First-principles data

Within WC, NiFe2Hf3 [P4/mmm] is found to have an E_form of -0.34 eV per atom.